According to r²SCAN, TiSr2GeO6 in Fm-3m has a VB1–VB2 splitting of 0.00 eV. At the r²SCAN+rVV10 level, AuCsPSe2S in C2/m shows a VB1–VB2 splitting of 0.18 eV. According to r²SCAN, Bi12SiO20 in I23 has a VB1–VB2 splitting of 0.00 eV. According to r²SCAN, PbCa3S4 in Pmmm has a VB1–VB2 splitting of 1.32 eV. At the r²SCAN+rVV10 level, InN2H6F3 in C2/m shows a VB1–VB2 splitting of 0.71 eV. According to r²SCAN, TmBi2O4Cl in P4/mmm has a VB1–VB2 splitting of 0.69 eV. At the r²SCAN+rVV10 level, SrK2Cl4 in Pbam shows a VB1–VB2 splitting of 0.00 eV. According to r²SCAN+rVV10, CdCaSrAsP in Cmc21 has a VB1–VB2 splitting of 0.00 eV.